Calculated properties

Compound	Space group	Case	Functional	Remark	Result
2H-TaTe2	P63/mmc	-	rVV10	-	E_f -0.24 eV atom⁻¹
ZrTiAg	I4mm, No. 107	-	hybrid DFT (HSE06)	-	theoretical electronic band gap 0.00 eV
AgAl4Si	P4/mmm, No. 123	-	r2SCAN+rVV10	-	theoretical electronic band gap 0.00 eV
SrAg5	P6/mmm, No. 191	+1.5% isotropic strain within the (11-20) plane	DFT (r2SCAN)	without LO-TO splitting	ω_max(Γ) 186 cm⁻¹